Computed values

Crystal & Space group & System & Method & Result \\
\hline
hexagonal CsPo & P6₃/mmc & - & PBEsol+D3 & K0 15 GPa \\
Ba8Pt3Pd2 & C2/m & - & PET-OMAD-S (machine-learned potential) & K0 26 GPa \\
Nb3TeI7 & P3m1 & sheet, 2 layers & r2SCAN+D3(BJ) & mean NN distance 2.813 angstrom; out-of-plane distance between the outermost atoms 10.93 angstrom; mean spacing of neighbouring layers 6.992 angstrom \\
NbRh4Al5 & P4/mmm & - & PET-MAD-S 1.6 (machine-learned potential) & lowest zone-centre optic mode frequency (negative when imaginary) 74.18 cm-1 \\